Simulation summary

The reaction HfCl4* → Hf vacancy + HfCl4(g) at a top Hf atom (originally bonded to 6 F; already out on the surface, 6.3 Å from its lattice site) on F-terminated m-HfO2(-111) (18.3 F nm⁻²) (on a reconstructed surface, cell area 1.31 nm²) was studied in RPBE//r2SCAN+rVV10 (remark: not checked against measurements; a state may be metastable; includes a rearrangement of the surface; the surface has many rebuilt forms, and lower ones may exist; the surface is metastable, as it has a lower form), where its E_des of the etch product equals -0.57 eV.

adsorbed SiH2I on the silicon-terminated (111) surface of CoSi2 already bearing 6.3 CH2CHCH2 per square nanometer (supercell area of 1.12 nm²) was studied in rev-vdW-DF2 (remark: the surface itself rearranges; the layer rearranges into a higher form than its reference, and a lower one may exist; the search may have missed a lower arrangement of the layer), where its shortest Si-Co distance (adsorbate Si, surface Co) equals 2.22 Å, its shortest bond from adsorbate Si to surface Si equals 2.46 Å, its shortest H-Si distance (adsorbate H, surface Si) equals 1.68 Å, its max. Si-H bond length (adsorbate) equals 1.72 Å and its r(Si–I) within the adsorbate equals 2.55 Å.

Within HSE06 on r2SCAN geometries, an In atom (bonded to 6 O; 2.64 Å from the defect) at an O vacancy holding two H (charge +2; as one H on metal and a hydroxyl; the missing O was bonded to 1 In, 1 Ga and 1 Zn; nearest metals Zn at 1.9 Å, Ga at 2.1 Å, In at 2.9 Å, Ga at 3.3 Å and Ga at 3.3 Å) in amorphous InGaZnO_x (In/Ga/Zn molar ratio 1/2/1) (remark: such values missed their lab check, which had only other elements; a learned potential made the glass) is found to have a quadrupole coupling constant C_Q of ¹¹⁵In of 215 MHz.

Within DFT-r2SCAN, an In atom (bonded to 5 O; 3.98 Å from the defect) at interstitial H (charge -1; as H on metal; nearest metals Zn at 1.6 Å, In at 2.0 Å, In at 2.7 Å, Ga at 3.1 Å and In at 3.4 Å) in amorphous InGaZnO_x (In/Ga/Zn molar ratio 3/1/1) (remark: not checked against measurements; a learned potential made the glass; usually not the lowest form at this charge; without the cell's charged background, about 0.2 eV higher per unit of positive charge; with the core hole its sign may differ) is found to have an In 1s binding energy shift in the initial-state approximation, relative to the In mean in the pristine film of 0.24 eV and a defect-induced initial-state shift in the In 1s binding energy of the same atom of -0.08 eV.

the gas-phase dissociative ionization e⁻ + SiMe3(hfac) → SiMe3⁺ + hfac + 2 e⁻ (hfac: hexafluoroacetylacetonato) was studied in B2GP-PLYP-D3(BJ)//ωB97X-D3(BJ) (remark: not checked against measurements), where its 0 K thermochemical threshold energy equals 10.92 eV.

Al on C's site in 4H-SiC (P63mc) (on the hexagonal site of C, net spin 2 μB at charge +1 and 1 μB at charge 0) was studied in DD-r2SCAN (remark: the same atoms are lower as another defect; the spin is unsure; such values missed their lab check), where its Franck–Condon relaxation energy in charge state +1 after a vertical transition from charge state 0 equals 0.38 eV, its Huang–Rhys factor for lattice relaxation after the charge-state change 0 → +1, evaluated in charge state +1 equals 5.7, its effective mode energy in charge state +1, one-dimensional +1/0 configuration coordinate equals 58 meV, its Franck–Condon relaxation energy in charge state 0 after a vertical transition from charge state +1 equals 0.39 eV, its Huang–Rhys factor for lattice relaxation after the charge-state change +1 → 0, evaluated in charge state 0 equals 5.7 and its effective mode energy in charge state 0, one-dimensional +1/0 configuration coordinate equals 61 meV.

The reaction Si(SiH3)4(g) → Si(SiH3)3* + SiH3* (dissociative adsorption; the two halves go to facing atoms of two dimer rows) at whichever two nearby dimer atoms give the lowest path (bare Ge and bare Ge) on clean Ge(001)-2×1 (2.56 nm² cell) was studied in r2SCAN+rVV10, where its shorter of the two new Si-Ge bond distances in the product equals 2.38 Å and its final-state Si–Ge bond length (longer of the two bonds formed) equals 2.38 Å.

Within r2SCAN+rVV10, the reaction O(surface) + 2 HBr(g) → 2 Br(surface) + H2O(g) on initially clean rutile SnO2(110) with 4.7 O atoms per nm² each replaced by 2 Br atoms (1.29 nm² supercell) (remark: not checked against measurements; sensitive to the slab's thickness) is found to have an average reaction energy from zero to this coverage of -1.59 eV and a coverage-averaged reaction energy, 3.1 nm⁻² → this coverage of -0.34 eV.

Within r2SCAN ΔSCF on r2SCAN+rVV10 geometries, a Ta atom (bonded to 5 N, and to O of the surface) of intact adsorbed Ta(NMe2)5 on pristine (-111) facet of m-HfO2 (coverage 0.76 × 10¹⁴ cm⁻²) (remark: its lab check passed, but had no case like this; partly dissociated, with a bond stretched by over 18%; its calibration, in a metal, may not carry over; less sure for a transition metal in a compound) is found to have an EB(Ta 4f7/2) (adsorbate-free surface E_vac = 0, calibrated to one experimental line) of 30.39 eV.

An N atom (bonded to 3 Ga at 1.84 to 1.86 Å; 2.6 Å from the defect's centre; 0.9 Å into the GaN from the interface at the N face (000-1) of GaN) at interstitial H (charge -1; 1.0 Å into the amorphous Si3N4 from the interface at the N face (000-1) of GaN) in a stack of Si3N4 on the polar faces of GaN was studied in r2SCAN ΔSCF on HSE06 geometries (remark: atoms' shifts narrowly missed their lab check; one small model of the interface), where its N 1s CLS vs. the mean BE in the defect-free GaN interior equals -1.49 eV.

gaseous SO2 (name: sulfur dioxide) was studied in G0W0@ωB97X-D3(BJ)//ωB97X-D3(BJ), where its electron binding energy of occupied level 1, numbered downward from the highest with degenerate levels taken together equals 12.5 eV, its electron binding energy of occupied level 2, numbered downward from the highest with degenerate levels taken together equals 13.3 eV, its electron binding energy of occupied level 3, numbered downward from the highest with degenerate levels taken together equals 13.6 eV, its electron binding energy of occupied level 4, numbered downward from the highest with degenerate levels taken together equals 16.9 eV, its electron binding energy of occupied level 5, numbered downward from the highest with degenerate levels taken together equals 17.0 eV and its electron binding energy of occupied level 6, numbered downward from the highest with degenerate levels taken together equals 17.0 eV.

The band of the bend of SiH bonded to three Si (the lower in wavenumber of 2 such; 7 modes per cell) at the reacting site after the step Si-H* + Ir(acac)3 → Si-Ir(acac)2* + Hacac on H–Si(100)(2×1) with one Si–H bond per dimer atom (1.2 nm² surface cell) was studied in rev-vdW-DF2 (remark: not checked against measurements; the product may have lower forms), where its infrared intensity per cell for polarization perpendicular to the surface equals 0.7 km/mol.

nitrogen adatom on the (100) surface of iridium was studied in optB88-vdW//rev-vdW-DF2 (remark: the same calculation in rev-vdW-DF2 missed its lab check), where its E_f (vs. NH3(g), H2(g)) equals 0.65 eV.

Within DD-r2SCAN + one-dimensional multiphonon theory with HSE06 coupling, a defect pair of Be on the Ga site and a vacancy on the Ga sublattice (Be_Ga–V_Ga) in hexagonal gallium(III) nitride (N↑ − N↓ equivalent to 2 μB at q = +2 and 1 μB at q = +1) (remark: the same atoms are lower as another defect; from an extrapolated curve; such values missed their lab check badly, and real capture can be far faster) is found to have a hole trapping cross-section at room temperature, direct multiphonon mechanism, trap charge +1 before capture of 1.1e-17 cm².

Ti on the Ni site at the (111) twin boundary in MnP-type NiSi (one solute per 1.14 nm² of boundary area) was studied in DFT-PBEsol (remark: not checked against measurements), where its E_seg at the most stable segregation site, relative to a substitutional site in bulk NiSi (negative if bound) equals -1.46 eV.

Within r2SCAN+rVV10 on rev-vdW-DF2 geometries, an ordered monolayer of the alcohol C12H26O (R-OH → RO* + H*, R = dodecyl, H* on a surface anion) on bare α-Al2O3(1-102) (2.74 molecules per nm², 2 per cell) (remark: this kind of calculation missed its lab check; such changes were mostly too negative) is found to have a work function shift relative to the uncoated surface, from the vacuum potential step in the absence of band bending of -0.65 eV.